Relaxed structures from a DFT study of these cases:
- N on Si's site with added H near the interface of SiO2 on Si(001) (model 2)
- N on Si's site near the interface of SiO2 on Si(001) (model 2)

They can include metastable forms and reference structures, such as a clean host or a free molecule. Learned potentials proposed many of the starting structures, and made any amorphous part.

A periodic cell (H6NO84Si166, charge -1), relaxed in r2SCAN:
257
Lattice="12.1738 0 0 0 12.1738 0 0.0833 -0.0539 29.9199" pbc="T T T"
Si 9.015 6.927 0.146
H 12.088 8.217 0.066
Si 4.1 5.263 0.639
Si 7.001 10.738 0.59
O 7.817 7.911 0.656
Si 0.9 0.411 0.854
O 8.586 5.549 0.885
H 3.51 1.231 1.135
Si 10.03 2.996 1.087
O 3.912 6.817 1.054
Si 11.117 7.745 1.069
O 2.022 11.425 1.149
Si 4.898 1.758 1.222
Si 12.165 4.076 1.232
Si 10.877 11.635 1.274
O 2.985 9.103 1.883
Si 7.305 8.815 1.954
Si 6.127 0.057 2.243
Si 8.714 4.593 2.217
Si 1.113 2.333 2.327
Si 4.73 3.769 2.352
Si 3.541 7.651 2.412
Si 9.899 1.146 2.497
Si 12.028 6.066 2.453
Si 10.964 9.637 2.469
Si 2.496 10.561 2.459
Si 6.726 4.272 3.537
Si 5.574 7.997 3.529
Si 9.016 9.171 3.64
Si 4.331 11.495 3.637
Si 7.916 0.654 3.663
Si 2.953 3.013 3.684
Si 1.782 6.674 3.691
Si 10.253 5.455 3.82
Si 0.618 10.21 3.83
Si 11.625 1.805 3.899
Si 6.121 6.12 4.913
Si 3.668 1.168 4.994
Si 7.298 2.477 5.007
Si 4.932 9.714 5.041
Si 8.484 10.979 5.042
Si 2.381 4.843 5.056
Si 9.634 7.339 5.066
Si 0.041 12.094 5.147
Si 10.951 3.653 5.174
Si 1.219 8.422 5.176
Si 4.282 5.474 6.325
Si 1.889 0.557 6.443
Si 5.482 1.821 6.373
Si 7.851 6.693 6.424
Si 3.097 9.088 6.429
Si 6.7 10.348 6.437
Si 10.335 11.521 6.432
Si 9.098 3.024 6.454
Si 0.607 4.266 6.496
Si 11.504 7.876 6.454
Si 4.88 3.654 7.736
Si 6.091 0.001 7.771
Si 9.732 1.174 7.79
Si 1.248 2.4 7.792
Si 8.492 4.867 7.791
Si 12.144 6.078 7.843
Si 3.687 7.265 7.772
Si 7.284 8.515 7.802
Si 10.948 9.711 7.818
Si 2.483 10.915 7.813
Si 11.582 1.777 9.14
Si 3.076 3.029 9.14
Si 1.843 6.697 9.145
Si 7.917 0.556 9.151
Si 6.682 4.246 9.155
Si 10.312 5.455 9.179
Si 5.475 7.896 9.173
Si 9.12 9.097 9.164
Si 0.628 10.319 9.17
Si 4.299 11.551 9.169
Si 3.674 1.197 10.526
Si 7.296 2.383 10.483
Si 10.949 3.602 10.487
Si 2.48 4.87 10.491
Si 6.109 6.085 10.537
Si 9.736 7.298 10.542
Si 4.881 9.725 10.546
Si 8.511 10.906 10.541
Si 12.182 12.141 10.547
Si 1.251 8.502 10.552
Si 9.117 2.971 11.837
Si 0.628 4.25 11.788
Si 1.862 0.551 11.907
Si 5.508 1.783 11.89
Si 4.294 5.476 11.9
Si 7.924 6.716 11.922
Si 11.569 7.904 11.896
Si 3.077 9.112 11.934
Si 6.704 10.293 11.93
Si 10.332 11.522 11.906
Si 1.26 2.453 13.146
Si 4.969 3.643 13.228
Si 8.562 4.825 13.155
Si 0.054 6.051 13.178
Si 9.656 1.164 13.258
Si 3.748 7.303 13.304
Si 10.975 9.722 13.305
Si 2.418 10.889 13.35
Si 6.032 12.102 13.271
Si 7.325 8.519 13.369
Si 11.594 1.783 14.435
Si 3.107 3.038 14.496
Si 10.399 5.375 14.482
Si 1.863 6.699 14.536
Si 6.794 4.321 14.601
Si 7.775 0.585 14.681
Si 9.181 9.168 14.724
Si 4.27 11.416 14.714
Si 5.534 7.868 14.806
Si 0.576 10.282 14.761
Si 3.495 1.141 15.814
Si 11.027 3.533 15.842
Si 2.692 4.933 15.803
Si 9.648 7.131 15.846
Si 12.087 0.073 15.939
Si 7.316 2.543 15.999
Si 6.612 6.164 16.119
Si 1.15 8.364 16.075
Si 8.47 11.01 16.131
Si 4.806 9.601 16.224
O 8.164 6.655 16.405
Si 0.781 4.295 16.939
O 6.088 2.668 17.111
Si 10.089 0.252 17.171
Si 9.351 2.521 17.176
Si 11.605 7.122 17.222
Si 1.712 0.714 17.279
Si 3.134 8.292 17.405
O 0.059 5.655 17.51
Si 6.692 10.259 17.54
Si 4.669 2.022 17.57
O 6.264 5.745 17.689
Si 3.45 5.978 17.791
H 2.181 11.7 18.051
O 3.566 3.025 18.283
Si 1.908 2.852 18.387
N 5.054 5.783 18.52
O 10.962 10.042 18.63
O 5.031 0.942 18.71
O 9.047 3.061 18.708
O 11.316 7.51 18.772
O 2.949 8.81 18.985
Si 5.894 11.813 19.095
Si 10.788 11.558 19.19
O 8.957 8.458 19.377
Si 7.404 8.942 19.447
Si 10.538 8.72 19.452
O 6.488 7.667 19.796
O 1.456 3.094 19.947
O 12.211 12.006 19.851
O 7.133 0.177 19.995
O 4.843 10.927 19.958
Si 5.479 6.446 20.085
Si 9.393 3.049 20.281
O 11.007 3.107 20.377
O 9.64 11.482 20.353
Si 2.972 8.225 20.5
H 7.304 9.83 20.627
O 4.076 7.031 20.71
O 11.139 8.882 20.939
O 2.524 11.978 20.864
Si 8.419 0.191 20.963
O 8.591 4.252 21.018
O 1.487 7.792 20.974
O 8.936 1.715 21.059
Si 0.292 2.943 21.06
Si 0.945 0.03 21.186
O 6.252 5.492 21.205
Si 3.793 10.99 21.173
O 3.326 9.478 21.471
O 0.574 1.501 21.748
Si 0.068 7.989 21.718
O 11.601 6.513 21.821
Si 7.341 4.576 22.011
O 0.328 4.035 22.239
O 0.583 11.147 22.329
H 8.079 11.875 22.299
O 6.609 3.21 22.541
O 4.631 11.486 22.455
Si 11.928 5.38 22.906
O 0.184 8.733 23.167
O 8.011 5.194 23.392
Si 12.187 10.296 23.556
O 4.888 1.553 23.703
O 10.616 5.215 23.809
O 0.925 5.962 23.839
O 10.642 10.749 23.786
Si 4.575 -0.011 23.902
Si 6.062 2.618 23.952
Si 9.211 4.803 24.439
O 3.092 11.949 24.509
O 9.363 3.201 24.66
O 7.209 1.849 24.822
O 5.438 3.831 24.808
O 8.142 10.617 24.82
O 3.124 5.22 24.912
O 5.466 6.43 24.891
O 0.876 10.594 24.908
O 5.659 11.512 24.901
O 6.178 8.944 25.006
Si 9.662 11.109 25.021
O 9.57 0.556 25.183
Si 1.561 5.456 25.21
Si 8.723 1.926 25.404
Si 4.651 5.11 25.358
Si 6.681 10.41 25.461
O 0.872 4.029 25.622
Si 2.304 11.017 25.553
O 9.019 5.534 25.89
Si 5.9 7.628 25.881
O 3.183 9.718 25.954
O 10.268 10.227 26.235
O 1.312 6.643 26.288
O 2.846 2.508 26.453
O 7.226 7.252 26.724
Si 1.318 2.945 26.75
O 0.385 1.594 26.851
O 4.71 7.881 26.948
O 8.725 2.226 26.995
O 4.668 5.08 26.98
O 2.093 11.8 26.95
H 3.549 2.579 27.108
O 6.707 10.469 27.098
Si 8.167 6.024 27.184
Si 3.639 9.01 27.346
O 11.963 8.524 27.508
Si 11.076 9.902 27.583
Si 0.832 0.272 27.714
O 7.232 4.775 27.658
Si 1.038 7.457 27.658
O 11.945 11.239 27.889
O 5.362 2.876 28.034
O 1.158 3.716 28.145
Si 5.695 4.472 28.053
O 2.346 8.341 28.051
O 5.492 0.265 28.288
O 9.054 6.559 28.449
O 4.388 10.046 28.354
Si 5.814 10.838 28.426
O 9.224 0.159 28.505
Si 8.833 1.732 28.517
O 0.83 6.287 28.781
O 9.947 9.796 28.767
Si 5.824 1.668 29.032
O 1.205 0.784 29.207
O 7.414 1.862 29.275
Si 1.264 4.795 29.32
O 9.845 2.644 29.39
O 5.418 5.122 29.501
Si 9.347 11.104 29.598
O 2.828 4.769 29.788

A periodic cell (H6NO84Si166, net moment 1 μB), relaxed in r2SCAN:
257
Lattice="12.1738 0 0 0 12.1738 0 0.0833 -0.0539 29.9199" pbc="T T T"
Si 8.991 6.923 0.121
H 12.077 8.22 0.067
Si 4.096 5.273 0.63
O 7.802 7.915 0.642
Si 6.995 10.744 0.595
Si 0.887 0.415 0.868
O 8.564 5.552 0.877
H 3.505 1.233 1.133
Si 10.007 2.993 1.062
O 3.931 6.826 1.057
Si 11.095 7.742 1.056
Si 4.893 1.761 1.215
Si 12.144 4.069 1.219
O 2.008 11.427 1.158
Si 10.861 11.638 1.277
Si 7.296 8.812 1.947
O 2.972 9.101 1.891
Si 6.114 0.059 2.247
Si 8.697 4.591 2.204
Si 1.094 2.336 2.335
Si 4.719 3.772 2.345
Si 12.007 6.06 2.443
Si 3.534 7.65 2.413
Si 9.88 1.152 2.493
Si 10.947 9.633 2.464
Si 2.482 10.559 2.465
Si 6.713 4.27 3.536
Si 5.565 7.996 3.534
Si 9.003 9.164 3.64
Si 4.318 11.495 3.642
Si 7.901 0.654 3.67
Si 2.941 3.015 3.683
Si 1.765 6.665 3.683
Si 10.236 5.448 3.816
Si 0.6 10.204 3.832
Si 11.604 1.805 3.902
Si 6.104 6.115 4.916
Si 3.65 1.168 4.999
Si 7.278 2.476 5.015
Si 4.918 9.712 5.045
Si 8.471 10.974 5.045
Si 2.361 4.839 5.06
Si 9.618 7.331 5.066
Si 0.022 12.091 5.15
Si 10.93 3.65 5.18
Si 1.201 8.411 5.172
Si 4.263 5.469 6.33
Si 1.871 0.553 6.45
Si 5.461 1.82 6.385
Si 7.835 6.686 6.428
Si 3.078 9.076 6.426
Si 6.688 10.343 6.441
Si 10.321 11.512 6.44
Si 9.079 3.018 6.464
Si 0.586 4.261 6.505
Si 11.487 7.867 6.457
Si 6.076 -0.006 7.776
Si 9.714 1.165 7.801
Si 1.227 2.394 7.807
Si 4.853 3.653 7.752
Si 8.472 4.862 7.801
Si 3.666 7.257 7.778
Si 7.269 8.508 7.807
Si 10.934 9.7 7.829
Si 2.461 10.898 7.811
Si 12.121 6.073 7.855
Si 7.901 0.541 9.164
Si 11.562 1.764 9.156
Si 3.046 3.035 9.166
Si 6.662 4.239 9.168
Si 10.288 5.45 9.196
Si 1.822 6.693 9.157
Si 5.459 7.884 9.175
Si 9.103 9.086 9.176
Si 0.615 10.304 9.185
Si 4.281 11.528 9.161
Si 3.647 1.169 10.508
Si 7.282 2.373 10.49
Si 10.929 3.593 10.499
Si 2.444 4.883 10.527
Si 6.09 6.079 10.549
Si 4.869 9.709 10.55
Si 9.707 7.291 10.568
Si 1.237 8.49 10.579
Si 8.491 10.888 10.56
Si 12.16 12.123 10.565
Si 0.58 4.266 11.829
Si 1.845 0.549 11.91
Si 5.481 1.734 11.862
Si 9.105 2.954 11.851
Si 4.279 5.484 11.922
Si 11.545 7.897 11.92
Si 10.312 11.493 11.931
Si 7.893 6.706 11.955
Si 3.078 9.103 11.952
Si 6.686 10.253 11.95
Si 1.246 2.458 13.148
Si 4.93 3.59 13.174
Si 8.543 4.807 13.171
Si 12.141 6.055 13.246
Si 9.657 1.146 13.27
Si 10.941 9.692 13.348
Si 6.027 12.076 13.268
Si 3.76 7.316 13.354
Si 7.304 8.495 13.431
Si 2.405 10.889 13.351
Si 11.599 1.779 14.441
Si 3.095 3.05 14.499
Si 6.796 4.079 14.526
Si 1.827 6.73 14.522
Si 10.294 5.393 14.601
Si 7.801 0.482 14.67
Si 4.246 11.469 14.71
Si 9.163 9.097 14.8
Si 0.562 10.299 14.758
Si 5.524 7.927 14.927
O 6.364 5.102 15.736
Si 3.508 1.183 15.835
Si 2.662 4.967 15.786
Si 11.041 3.528 15.852
Si 12.122 0.086 15.953
Si 7.367 2.39 15.985
Si 9.536 7.112 16.062
Si 1.105 8.379 16.062
Si 4.821 9.727 16.246
Si 8.507 10.971 16.151
Si 6.487 6.449 16.615
O 8.087 6.775 16.867
Si 0.779 4.307 16.962
O 6.173 2.596 17.131
Si 10.129 0.227 17.168
Si 9.392 2.475 17.178
Si 1.747 0.727 17.307
Si 11.607 7.12 17.285
Si 3.844 6.232 17.414
Si 3.088 8.466 17.357
Si 4.708 2.05 17.581
O 0.116 5.674 17.583
Si 6.723 10.341 17.584
N 5.518 6.192 18.085
H 2.22 11.717 18.082
O 3.619 3.115 18.248
Si 1.963 2.874 18.391
O 11.109 10.085 18.633
O 9.069 3.006 18.706
O 5 0.991 18.763
O 11.379 7.536 18.833
O 2.845 8.847 18.95
Si 5.929 11.9 19.135
Si 10.857 11.594 19.192
O 9.071 8.6 19.427
Si 10.661 8.796 19.492
Si 7.524 9.089 19.507
Si 5.67 6.536 19.833
O 1.533 3.21 19.936
O 6.642 7.808 19.921
O 0.078 12.084 19.876
O 7.177 0.291 20.004
O 4.921 10.96 19.988
Si 9.469 3.03 20.27
O 11.087 3.096 20.311
O 9.672 11.488 20.315
O 4.166 6.989 20.353
Si 3.043 8.189 20.425
H 7.419 9.995 20.666
O 6.327 5.455 20.919
O 2.564 11.899 20.883
Si 8.476 0.211 20.965
Si 0.361 2.996 21.04
O 8.661 4.242 20.977
O 1.607 7.717 21.004
O 11.316 8.974 20.95
O 9.049 1.712 21.097
Si 1.004 0.065 21.209
Si 3.856 10.944 21.195
O 3.473 9.392 21.416
O 0.72 1.572 21.724
Si 0.189 8.019 21.74
O 11.629 6.587 21.819
Si 7.351 4.582 21.888
O 0.318 4.093 22.209
H 8.124 11.865 22.285
O 6.573 3.243 22.425
O 0.576 11.24 22.374
O 4.648 11.408 22.509
Si 11.902 5.427 22.894
O 0.324 8.786 23.172
O 7.966 5.209 23.294
O 4.904 1.547 23.615
Si 12.217 10.333 23.579
O 10.555 5.258 23.735
O 10.648 10.709 23.788
Si 4.596 -0.003 23.918
Si 6.05 2.648 23.856
O 0.873 5.992 23.861
Si 9.156 4.831 24.373
O 3.115 11.983 24.535
O 9.347 3.235 24.616
O 7.204 1.9 24.734
O 5.404 3.858 24.699
O 8.143 10.599 24.827
O 3.094 5.234 24.872
O 5.436 6.451 24.861
O 0.879 10.658 24.938
O 5.688 11.562 24.934
O 6.137 8.972 25.012
Si 9.66 11.116 25.009
O 9.548 0.571 25.107
Si 1.538 5.47 25.214
Si 8.709 1.947 25.347
Si 4.625 5.118 25.306
Si 6.681 10.42 25.477
O 0.845 4.044 25.621
Si 2.315 11.061 25.583
O 8.949 5.56 25.823
Si 5.86 7.64 25.869
O 3.172 9.747 25.975
O 10.273 10.28 26.246
O 1.316 6.654 26.296
O 2.833 2.529 26.394
Si 1.311 2.955 26.737
O 7.183 7.26 26.717
O 0.375 1.607 26.864
O 8.71 2.212 26.947
O 4.652 5.055 26.925
O 4.665 7.869 26.934
O 2.11 11.843 26.98
H 3.535 2.54 27.053
O 6.709 10.467 27.113
Si 8.128 6.028 27.151
Si 3.619 9.013 27.358
O 11.947 8.533 27.5
O 7.206 4.767 27.621
Si 11.076 9.919 27.588
Si 0.83 0.291 27.734
Si 1.022 7.466 27.663
O 11.963 11.242 27.91
O 5.332 2.866 28.015
Si 5.668 4.463 28.017
O 1.194 3.724 28.137
O 2.324 8.354 28.066
O 5.467 0.256 28.29
O 9.02 6.549 28.423
O 4.389 10.029 28.369
Si 5.806 10.834 28.436
O 9.216 0.163 28.49
Si 8.818 1.735 28.479
O 0.803 6.289 28.777
O 9.943 9.806 28.767
Si 5.807 1.667 29.016
O 1.191 0.807 29.228
O 7.398 1.866 29.234
Si 1.251 4.801 29.316
O 9.823 2.648 29.363
O 5.386 5.122 29.461
Si 9.337 11.115 29.592
O 2.802 4.795 29.817

A periodic cell (H6NO84Si166, net moment 1 μB), relaxed in r2SCAN:
257
Lattice="12.1738 0 0 0 12.1738 0 0.0833 -0.0539 29.9199" pbc="T T T"
Si 9.032 6.921 0.15
H 12.11 8.212 0.06
Si 4.116 5.262 0.648
Si 7.013 10.734 0.571
O 7.835 7.906 0.659
Si 0.921 0.403 0.844
O 8.605 5.546 0.895
Si 10.048 2.991 1.096
O 3.941 6.818 1.057
Si 11.138 7.74 1.061
O 2.044 11.422 1.147
H 3.526 1.23 1.15
Si 4.913 1.757 1.223
Si 0.01 4.069 1.224
Si 10.896 11.629 1.269
Si 7.321 8.816 1.947
O 3.008 9.099 1.886
Si 6.148 0.052 2.229
Si 8.735 4.589 2.224
Si 1.135 2.327 2.316
Si 4.75 3.766 2.355
Si 12.051 6.061 2.443
Si 3.564 7.649 2.413
Si 9.922 1.138 2.498
Si 10.986 9.631 2.462
Si 2.519 10.558 2.455
Si 6.747 4.267 3.538
Si 5.599 7.992 3.529
Si 9.037 9.168 3.632
Si 4.359 11.488 3.628
Si 7.935 0.648 3.654
Si 2.975 3.004 3.678
Si 1.805 6.665 3.683
Si 10.28 5.454 3.816
Si 0.64 10.203 3.822
Si 11.651 1.801 3.89
Si 6.146 6.114 4.913
Si 3.696 1.16 4.982
Si 7.323 2.47 5
Si 2.406 4.835 5.047
Si 4.956 9.709 5.037
Si 8.506 10.976 5.033
Si 9.656 7.337 5.059
Si 0.066 12.09 5.134
Si 10.98 3.651 5.162
Si 1.243 8.414 5.164
Si 4.306 5.464 6.319
Si 1.918 0.544 6.424
Si 5.508 1.812 6.364
Si 9.128 3.023 6.439
Si 7.878 6.685 6.423
Si 11.529 7.872 6.441
Si 3.119 9.077 6.419
Si 6.728 10.339 6.431
Si 10.358 11.522 6.415
Si 0.636 4.256 6.484
Si 4.906 3.642 7.729
Si 6.119 -0.007 7.76
Si 9.767 1.18 7.774
Si 1.282 2.384 7.771
Si 8.522 4.856 7.787
Si 12.17 6.07 7.823
Si 3.709 7.255 7.763
Si 7.314 8.509 7.8
Si 10.976 9.716 7.796
Si 2.503 10.904 7.798
Si 7.952 0.564 9.126
Si 11.627 1.758 9.122
Si 3.099 3.012 9.128
Si 6.708 4.231 9.149
Si 1.861 6.686 9.131
Si 9.161 9.099 9.147
Si 4.321 11.538 9.148
Si 10.353 5.438 9.167
Si 5.498 7.887 9.163
Si 0.646 10.32 9.157
Si 3.688 1.172 10.511
Si 7.315 2.367 10.482
Si 11.006 3.578 10.468
Si 2.494 4.854 10.472
Si 6.135 6.074 10.522
Si 9.79 7.293 10.513
Si 1.262 8.499 10.525
Si 4.903 9.721 10.529
Si 8.566 10.926 10.508
Si 0.035 12.134 10.558
Si 9.177 2.928 11.793
Si 0.668 4.224 11.804
Si 1.892 0.537 11.92
Si 5.505 1.757 11.881
Si 4.305 5.459 11.87
Si 7.975 6.719 11.869
Si 11.609 7.89 11.901
Si 3.076 9.117 11.899
Si 6.749 10.334 11.863
Si 10.367 11.508 11.925
Si 8.658 4.811 13.05
Si 1.3 2.433 13.181
Si 4.956 3.622 13.203
Si 0.108 6.035 13.192
Si 3.757 7.309 13.239
Si 9.67 1.149 13.276
Si 7.42 8.581 13.259
Si 11.009 9.693 13.329
Si 6.045 12.08 13.271
Si 2.424 10.86 13.362
Si 6.874 4.279 14.414
Si 11.621 1.752 14.453
Si 10.431 5.368 14.468
Si 3.146 3 14.575
Si 1.925 6.682 14.561
Si 5.607 7.954 14.584
Si 7.766 0.572 14.698
Si 9.2 9.168 14.744
Si 4.279 11.366 14.718
Si 0.599 10.251 14.805
Si 6.64 6.195 15.734
Si 11.041 3.523 15.829
Si 9.626 7.093 15.842
Si 3.51 1.06 15.875
Si 7.29 2.585 15.934
Si 2.659 4.906 15.894
Si 12.053 0.038 15.98
Si 1.168 8.291 16.138
Si 4.89 9.532 16.208
Si 8.453 10.999 16.174
O 8.113 6.613 16.365
O 5.976 2.835 16.928
Si 0.751 4.267 17.025
O 5.664 5.855 16.973
Si 10.045 0.271 17.225
Si 9.311 2.57 17.155
Si 1.698 0.629 17.302
Si 11.563 7.069 17.289
Si 3.203 8.265 17.448
Si 4.727 2.008 17.577
O 0.087 5.638 17.649
Si 4.162 5.898 17.603
Si 6.708 10.171 17.618
H 2.154 11.613 18.079
O 3.55 2.888 18.342
Si 1.886 2.735 18.431
O 8.977 3.249 18.618
O 5.449 1.07 18.669
O 10.696 9.998 18.662
O 11.156 7.481 18.798
O 3.003 8.656 19.025
Si 5.903 11.773 19.146
N 4.213 5.629 19.221
Si 10.69 11.518 19.244
Si 7.219 8.691 19.503
Si 10.388 8.673 19.534
O 6.352 7.329 19.555
O 8.815 8.36 19.613
O 4.576 11.111 19.805
O 12.168 11.888 19.828
O 1.343 3.011 19.95
Si 9.255 3.159 20.209
Si 5.224 6.401 20.327
O 7.041 12.018 20.267
O 10.868 3.215 20.352
O 9.629 11.526 20.479
Si 2.952 8.343 20.631
H 6.862 9.479 20.703
O 8.739 1.772 20.824
O 2.408 0.082 20.88
Si 0.138 2.959 21.039
O 8.44 4.318 20.992
O 1.476 7.796 21.004
O 11.123 8.888 20.951
Si 8.386 0.223 21.06
O 4.196 7.427 21.118
Si 3.642 11.212 21.115
Si 0.811 0.071 21.194
O 6.098 5.519 21.432
O 3.042 9.754 21.41
O 0.255 1.494 21.715
Si 12.224 7.999 21.742
O 11.574 6.528 21.837
Si 7.262 4.592 22.094
O 0.276 4.044 22.208
O 0.573 11.172 22.349
O 4.587 11.629 22.346
H 8.206 12.123 22.483
O 6.613 3.181 22.609
Si 11.908 5.385 22.913
O 0.176 8.748 23.181
O 8.002 5.193 23.438
Si 12.18 10.31 23.573
O 4.857 1.571 23.773
O 10.608 5.21 23.825
O 0.93 5.943 23.825
O 10.636 10.759 23.793
Si 4.555 -0.002 23.858
Si 6.055 2.605 24.022
Si 9.21 4.789 24.466
O 3.084 11.904 24.465
O 9.35 3.182 24.655
O 8.144 10.612 24.809
O 5.656 11.463 24.789
O 7.199 1.82 24.881
O 5.455 3.829 24.874
O 3.126 5.208 24.915
O 5.466 6.419 24.909
O 0.868 10.591 24.925
O 6.195 8.92 24.988
Si 9.659 11.103 25.034
O 9.571 0.548 25.214
Si 1.562 5.447 25.205
Si 8.724 1.916 25.43
Si 4.646 5.109 25.387
Si 6.674 10.397 25.421
Si 2.309 11.004 25.547
O 0.868 4.024 25.621
O 9.041 5.51 25.919
Si 5.916 7.62 25.885
O 3.186 9.706 25.953
O 10.266 10.212 26.238
O 1.311 6.64 26.274
O 2.855 2.504 26.414
Si 1.331 2.937 26.739
O 7.248 7.249 26.723
O 0.394 1.59 26.851
O 2.114 11.807 26.934
O 8.751 2.243 27.013
O 4.65 5.093 27.01
O 4.736 7.889 26.958
H 3.556 2.537 27.073
O 6.673 10.491 27.057
Si 8.176 6.018 27.196
Si 3.646 9.004 27.347
O 11.972 8.515 27.506
Si 1.046 7.447 27.649
Si 11.088 9.892 27.579
Si 0.847 0.265 27.703
O 7.228 4.777 27.662
O 11.964 11.229 27.876
O 5.367 2.876 28.035
O 2.357 8.324 28.047
O 1.205 3.702 28.141
Si 5.694 4.473 28.06
O 5.486 0.269 28.288
O 4.381 10.05 28.356
Si 5.807 10.843 28.406
O 9.24 0.158 28.508
Si 8.846 1.731 28.528
O 9.065 6.551 28.458
O 0.839 6.273 28.769
O 9.966 9.791 28.77
Si 5.832 1.67 29.029
O 1.224 0.771 29.199
O 7.422 1.852 29.278
Si 1.284 4.787 29.312
O 9.855 2.64 29.405
O 5.436 5.111 29.517
Si 9.362 11.1 29.595
O 2.838 4.774 29.808
